First-principles data

Compound, Symmetry, Case, Method, Remark, Result
Ba₅Au₂Ga, "Fmmm, no. 69", "Cu on the Au site, site fraction 1/8", PBEsol, -, density of states within about 0.4 eV of the Fermi level 1.037 states/eV per atom
TiPt₆Ga, "P4/mmm, no. 123", -, r2SCAN, -, density of states within about 0.4 eV of the Fermi level 0.475 states/eV per atom
Mo₄NiCuAl₁₀, "Pmmm, no. 47", "neutral Al vacancy (next to 6 Al, 2 Cu and 4 Mo), 32-site supercell", r2SCAN, -, density of states within about 0.4 eV of the Fermi level 0.448 states/eV per atom; spin polarisation near the Fermi level -41.69 %; net spin moment of the cell 3.643 μB; largest spin moment on one atom 0.792 μB
Sc₄Pd₃Zn, "P4/mmm, no. 123", "neutral Pd vacancy (next to 5 Pd, 8 Sc and 1 Zn), 32-site supercell", WC, -, density of states within about 0.4 eV of the Fermi level 0.809 states/eV per atom
V₂CoAl, "I4/mmm, no. 139", "neutral antisite vanadium on the Al sublattice, 32-site supercell", r²SCAN+rVV10, -, density of states within about 0.4 eV of the Fermi level 0.783 states/eV per atom; spin polarisation near the Fermi level 4.04 %; largest spin moment on one atom 1.041 μB
HfCuSn, "I4/mmm, no. 139", "Sb on the Sn site, site fraction 1/10", r²SCAN+rVV10, -, density of states within about 0.4 eV of the Fermi level 0.319 states/eV per atom
Ir2Rh3Pt2, C2/m, -, PBEsol, -, density of states within about 0.4 eV of the Fermi level 1.322 states/eV per atom; shear modulus (Hill average) 167.6 GPa; Young's modulus (Hill average) 428.1 GPa; highest zone-centre vibration of the computed cell 219.6 cm⁻¹; Poisson's ratio (Hill average) 0.277; longitudinal speed of sound in a polycrystal 5.455 km/s
ordered PdNiGe₁.₂₅Si₀.₇₅, "Pm, no. 6", "Al on the Ni site (next to 5 Ge, 3 Ni, 1 Pd and 1 Si), site fraction 1/8", HSE06, -, density of states within about 0.4 eV of the Fermi level 0.236 states/eV per atom
MgHfPt₁₄, "P4/mmm, no. 123", "neutral Pt vacancy (site 4 of 5), 32-site supercell", MGGAC, -, density of states within about 0.4 eV of the Fermi level 0.896 states/eV per atom
gamma-Nb₄N₃, "I4/mmm, no. 139", -, HSE12s, -, density of states within about 0.4 eV of the Fermi level 0.323 states/eV per atom
RhPt2Al4, C2/m, -, vdW-DF-C09, -, density of states within about 0.4 eV of the Fermi level 0.184 states/eV per atom
SrRh₂As₂, "I4/mmm, no. 139", "Pb on the As site, site fraction 1/10", r²SCAN+rVV10, -, density of states within about 0.4 eV of the Fermi level 0.603 states/eV per atom
Mg₉LaGa₃, "P1̄, no. 2", -, SG4, -, density of states within about 0.4 eV of the Fermi level 0.405 states/eV per atom
Hf₄MoC₅, "R3̄m, no. 166", "neutral native C interstitial, 30-site supercell", PBEsol, -, density of states within about 0.4 eV of the Fermi level 0.227 states/eV per atom
Ni3PdCu2Sn2, Pn-3m, -, PBEsol, -, density of states within about 0.4 eV of the Fermi level 0.550 states/eV per atom
LiSr₃IrO₆, "R3̄c, no. 167", "Fe on the Ir site, site fraction 1/4", r²SCAN+rVV10, -, density of states within about 0.4 eV of the Fermi level 0.274 states/eV per atom; spin polarisation near the Fermi level -95.83 %; net spin moment of the cell 9 μB; largest spin moment on one atom 2.427 μB
CaZn₄Al₂, "I4/mmm, no. 139", -, MS-PBEl, -, density of states within about 0.4 eV of the Fermi level 0.382 states/eV per atom
BaZnSn₂, "C2/c, no. 15", "Cu on the Zn site, site fraction 1/8", r2SCAN, -, density of states within about 0.4 eV of the Fermi level 0.289 states/eV per atom
Ta₂Ru₅Al₃, "P1̄, no. 2", -, PBEsol, -, density of states within about 0.4 eV of the Fermi level 0.396 states/eV per atom
Ba₄GaO, "Pmn2₁, no. 31", -, PBEsol, -, density of states within about 0.4 eV of the Fermi level 0.934 states/eV per atom
2H-TaS₂, -, "Cl on the S site, site fraction 1/16", r²SCAN+D3(BJ), "doubtful: the cells may differ in a second way, such as a distortion that only some of them made, so their differences needn't come from the stated change", density of states within about 0.4 eV of the Fermi level 0.472 states/eV per atom
Ti4CrAlC2, P-6m2, -, PBEsol, -, density of states within about 0.4 eV of the Fermi level 0.576 states/eV per atom; spin polarisation near the Fermi level 16.75 %; largest spin moment on one atom 2.222 μB
YPd₂Al, "P6₃/mmc, no. 194", "neutral antisite Y on the Pd sublattice, 32-site supercell", PBEsol, -, density of states within about 0.4 eV of the Fermi level 0.557 states/eV per atom
PdBiSe, P213, -, HISS, -, density of states within about 0.4 eV of the Fermi level 0.317 states/eV per atom
HgGeSe, "P3m1, no. 156", "Ga on the Hg site, Ga doping level: 25%", OFR2, -, density of states within about 0.4 eV of the Fermi level 0.289 states/eV per atom
Pd2AgCu9Sn4, Pm, "Zn substituting for Cu (site 3 of 9), 1 in 18", HSE06, -, density of states within about 0.4 eV of the Fermi level 0.231 states/eV per atom
IrSn, "P3̄m1, no. 164", "Sb on the Sn site, site fraction 1/18", rMS-RPBEl, -, density of states within about 0.4 eV of the Fermi level 0.424 states/eV per atom
Ag2Al, P-62m, -, HSE12s, -, density of states within about 0.4 eV of the Fermi level 0.240 states/eV per atom
In₃S₄, "I4₁/amd, no. 141", -, r²SCAN+rVV10, -, density of states within about 0.4 eV of the Fermi level 0.319 states/eV per atom
Sr₂Ag₂NiO₂Se₂, "I4/mmm, no. 139", "neutral Ag vacancy, 36-site supercell", BEEF-vdW, -, density of states within about 0.4 eV of the Fermi level 0.648 states/eV per atom; spin polarisation near the Fermi level -24.06 %
Rh₅Pt₂, "I4/mmm, no. 139", -, SOGGA, -, density of states within about 0.4 eV of the Fermi level 1.460 states/eV per atom
LuPtAs, "P6₃/mmc, no. 194", "Au on the Pt site, site fraction 1/12", HSE06, -, density of states within about 0.4 eV of the Fermi level 0.182 states/eV per atom